Computed values

baddeleyite (zirconia), N-on-O substitution complexed with a N-on-O substitution, in its lowest form at each charge by r²SCAN (remark: the supercell may bias an open shell's anisotropy; not checked against measurements) → lowest principal value of the force dipole tensor at defect charge q = +3, Fermi level at the top of the valence band (positive when it dilates the crystal) 0.0 eV, intermediate principal value of the elastic dipole tensor (positive = expansive) for charge state +3, Fermi level at the VBM 7.7 eV, highest elastic dipole principal value for the defect with charge +3, Fermi level at the top of the valence band (expansion positive) 8.3 eV
the reaction HCOOH* → CHOH* + O* on Ru(0001) precovered with 5.9 Cl per nm², 1.02 nm² cell by r2SCAN+rVV10//rev-vdW-DF2 (remark: the same calculation in rev-vdW-DF2 missed its lab check on clean surfaces' barriers; any barrier to entering the layer is left out) → TS energy vs. gas-phase reactant 0.02 eV
tungsten disilicide (WSi<sub>2</sub>) (space group I4/mmm, no. 139), N trapped at a vacancy of Si, N next to 1 Si and 4 W by r2SCAN+rVV10 on rescaled r2SCAN geometries (remark: not checked against measurements) → E<sub>b</sub> of interstitial N to the vacancy (no ZPE, E<sub>b</sub> > 0 for attraction) 1.87 eV, N–vacancy binding energy (relative to interstitial N, positive for attraction, with r2SCAN ZPE correction) 1.91 eV
the reaction Hf(cyclo[CCHCHCHCH])(N(CH3)2)3* → Hf(N(CH3)2)3* + cyclo[CCHCHCHCH]* on Hf/N-terminated HfN(100) by r2SCAN+rVV10//rev-vdW-DF2 (remark: this method puts whole depositions too far uphill; an adsorbate's ring lies on the surface, and has nearly left its metal) → reaction energy for separately adsorbed reactants and products 0.51 eV
reaction Ti(N(CH3)2)2Cl2* + H* → Ti(N(CH3)2)Cl2* + HN(CH3)2* on Al-terminated Al3Ti(110) precovered with 17.1 H per nm², 1.4 nm² cell by RPBE//rev-vdW-DF2 (remark: the surface itself rearranges; the layer rearranges into a higher form than its reference, and a lower one may exist; the search may have missed a lower arrangement of the layer) → coverage-induced shift of the transition-state energy from its clean-surface value, both relative to the gas phase 1.43 eV
4H-silicon carbide, Be-on-Si substitution complexed with a Mg-on-Si substitution, on the quasi-cubic site of Si and the quasi-cubic site of Si, net spin 0 μB at charge -2 and 1 μB at charge -3, in a metastable form at charge -3 by HISS (remark: the spin is unsure; the pair isn't bound at some charges) → mass-weighted lattice relaxation ΔQ between the -2 and -3 charge states 1.73 amu^½ Å, max. atomic displacement, -2/-3 0.27 Å
protolytic elimination of HI from SiH<sub>2</sub>FI + HF to form SiH<sub>2</sub>F<sub>2</sub> in the gas phase by PW6B95-D3(BJ)//ωB97X-D3(BJ) → heat of reaction ΔH at 298 K -68.8 kJ/mol
bare α-quartz SiO<sub>2</sub>(0001) closed by siloxane bridges, etch step (*O)3SiF + HCl(g) → (*O)2SiClF + *OH (HCl breaking the Si-O back bond; once the site has reacted with 1 HF), 1.44 nm² cell by RPBE//r2SCAN+rVV10 (remark: r2SCAN+rVV10 missed its lab check on barriers) → reaction barrier measured from the adsorbed initial state 1.44 eV, transition state energy E<sub>TS</sub> referenced to the free reactants 1.49 eV, reverse barrier 0.41 eV, overall energy barrier (largest rise from any state to a later one) 1.49 eV
amorphous In-Ga-Zn oxide (In:Ga:Zn = 5:1:6), O atom (bonded to 3 In and 1 Zn; 3.88 Å from the defect) at interstitial H (charge +1; as a hydroxyl; nearest metals Zn at 2.4 Å, In at 2.5 Å, In at 2.6 Å, In at 2.7 Å and In at 3.0 Å) by r²SCAN (remark: such values missed their lab check; a learned potential made the glass; the structure isn't a minimum in HSE06) → ¹⁷O quadrupole coupling C_Q (eQV_zz/h) -2.09 MHz, electric field gradient asymmetry parameter 0.16
amorphous oxide of In and Ga in the atomic ratio 2:1, In atom (bonded to 6 O; 3.78 Å from the defect) at interstitial H (charge -1; as H on metal; nearest metals In at 1.8 Å, In at 1.9 Å, In at 2.9 Å, In at 3.0 Å and Ga at 3.7 Å) by r²SCAN (remark: not checked against measurements; a learned potential made the glass; usually not the lowest form at this charge; without the cell's charged background, about 0.2 eV higher per unit of positive charge; with the core hole its sign may differ) → initial-state In 1s binding energy relative to the average for indium in the defect-free film -0.35 eV, initial-state In 1s core-level binding energy shift relative to the same atom in the defect-free structure -0.07 eV
ScF<sub>3</sub>(100) (6-fold coordinated site), ligand transfer F* + BCl3 → Cl* + BFCl2, which hands Cl to a top Sc atom (originally bonded to 6 F), 1.62 nm² cell by HSE06-D3(BJ)//r2SCAN+rVV10 (remark: r2SCAN+rVV10 missed its lab check on barriers) → reaction barrier with respect to the adsorbed reactant 0.34 eV, apparent activation barrier relative to the separated reactants -0.83 eV, reverse activation barrier relative to the adsorbed products 0.96 eV, overall barrier including desorption (largest rise from any state to a later one) 1.29 eV
bilayer of PtSSe (Se-Pt-S from the bottom) on PtSSe (S-Pt-Se from the bottom) in AbC BcA stacking, sites lettered from the bottom, anions in capitals by optB86b-vdW (remark: not checked against measurements; sensitive to the choice of valence shells) → stacking energy relative to AbC AbC 16.33 meV per unit cell, vdW gap d<sub>vdW</sub> (atomic plane to atomic plane) 3.114 Å